{"formula": "Ta3B2", "sg": "P4/mbm", "case": "(101) surface, 7.2 Å film", "xc": "r2SCAN", "calculated band gap [eV]": 0.00}
{"formula": "intermetallic Pd6CuIn5", "sg": "C2/m", "case": "neutral In vacancy defect (VIn) (site 2 of 3), relative to the pure elements, supercell of 24 atoms", "xc": "HSE06", "remark": "doubtful: it includes the strain energy of another functional's geometry", "E_form [eV]": 1.88}
{"formula": "Y3CuAl3Ge2", "sg": "P-62m", "xc": "r2SCAN", "remark": "doubtful: it includes the strain energy of another functional's geometry", "heat of formation [eV per atom]": -0.74}
{"formula": "NbZrCN", "sg": "Pmm2", "case": "neutral Zr vacancy defect (VZr) (next to 2 C and 4 N), relative to the pure elements, supercell of 32 atoms", "xc": "LDA", "remark": "doubtful: it includes the strain energy of another functional's geometry", "E_form [eV]": 5.06}
{"formula": "La2PtCuGe4", "sg": "C2", "xc": "r2SCAN", "a-axis lattice constant [Å]": 4.412, "unit-cell parameter b [Å]": 17.23, "lattice constant c [Å]": 4.354}
{"formula": "magnesium metavanadate", "sg": "C2/m", "case": "neutral native Mg interstitial (Mg_{i}), 27-atom supercell", "xc": "optPBE-vdW", "calculated largest Eg near the Fermi energy [eV]": 2.537, "calculated gap between the highest occupied and lowest unoccupied levels [eV]": 0.000}
{"formula": "ordered Hf0.5Ti0.5NiGe2", "sg": "P4mm", "case": "neutral antisite Ni on the Hf sublattice (NiHf), 32-atom supercell", "xc": "HSE06", "density of states within about 0.4 eV of the Fermi energy [states/eV per atom]": 0.438}
{"formula": "NaCl-type gallium telluride", "case": "(110) face, thickness t = 6.1 Å", "xc": "TASK", "density of states within about 0.2 eV of the Fermi energy [states/eV per atom]": 0.451}
{"formula": "ZrWO4 (zirconium tungsten oxide)", "sg": "I4_1/amd", "case": "neutral interstitial Ne atom (Ne_{i}), 24-atom supercell", "xc": "HSE06", "density of states within about 0.4 eV of the Fermi energy [states/eV per atom]": 0.285}
{"formula": "HgCu2SiSeSTe2", "sg": "Cm", "xc": "MS0", "remark": "doubtful", "harmonic average of the effective mass of holes over crystal directions [m_e]": 0.221}
{"formula": "Sr2TiPtO6", "sg": "I4/m", "xc": "PBEsol", "heat of formation [eV per atom]": -2.44}
{"formula": "intermetallic MoNi2Zn", "sg": "P4/mmm", "xc": "PBEsol", "heat of formation [eV per atom]": -0.16}